According to HSE06, a Ga dangling bond (backed by three As) with added H near the interface of HfO2 on GaAs(110) (0.9 Å into the GaAs from interface 2, the lower (110) face of GaAs against HfO2) (remark: one site in one model; a lower structure may be missing; not checked against measurements) has a binding energy (positive if bound) relative to interstitial H 6.4 Å into the GaAs (Fermi level at the VBM of GaAs) of 0.48 eV, a binding energy (positive if bound) relative to interstitial H 6.4 Å into the GaAs (Fermi level at mid-gap of GaAs) of 1.73 eV and a binding energy (positive if bound) relative to interstitial H 6.4 Å into the GaAs (Fermi level at the CBM of GaAs) of 1.73 eV.